| compound | space group | case | functional | result |
|---|---|---|---|---|
| Sc3AlO | Pm-3m | (111) surface, ending in half a plane of O over Sc3Al | DFT-r2SCAN | outward relaxation of surface O atoms relative to the slab center -0.31 angstrom |
| monoclinic Tl$_2$Au$_2$P$_2$Se$_6$ (1 1 0) | C2/m | Se-terminated, with Tl beneath | r2SCAN+rVV10 | outward relaxation of surface Se atoms relative to the slab center 0.08 angstrom |